DFT results

zinc blende ZnS in F-43m, Zn-site Cu (Cu_Zn), total spin moment of 1 μB in the 0 charge state and 0 μB in the -1 charge state; r2SCAN (remark: such energies were too low in their lab check); vertical emission energy for radiative capture of an electron by the defect in charge state 0: 1.79 eV; vertical photoionization energy for electron emission from charge state -1: 2.18 eV; vertical PL energy, valence band hole captured by the defect at q = -1: 0.53 eV; vertical hole photoionization energy of the defect in charge state 0: 0.92 eV
α-GaN, Mn-Sn pair (Mn_Ga–Sn_Ga), total spin moment of 4 μB in the +1 charge state and 5 μB in the 0 charge state; HSE06 (remark: such energies were too low in their lab check); vertical emission energy for radiative capture of an electron by the defect in charge state +1: 1.26 eV; vertical photoionization energy for electron emission from charge state 0: 2.64 eV; vertical PL energy, valence band hole captured by the defect at q = 0: 0.57 eV; vertical hole photoionization energy of the defect in charge state +1: 1.95 eV
rutile TiO₂ in P4₂/mnm, Ti-site Hg (Hg_Ti), overall spin moment 0 μB when the defect charge is 0, 1 μB when it is -1, metastable arrangement when it is -1; DD-r2SCAN (remark: one charge is never the lowest (negative U); depends on the cell's size; the host also self-traps holes; such values missed their lab check); vertical PL energy, valence band hole captured by the defect at q = -1: 2.35 eV
HfZrO4 in Pc, Ga on Hf's site next to a vacancy of O, on the O site with 2 Hf + 1 Zr neighbours at a mean 2.11 Å, net spin 0 μB at charge +1 and 1 μB at charge 0, in a metastable form at charge +1; HSE06 (remark: one charge is never the lowest (negative U); the host also self-traps holes; such energies were too low in their lab check); vertical PL energy, valence band hole captured by the defect at q = 0: 2.65 eV; vertical hole photoionization energy of the defect in charge state +1: 5.27 eV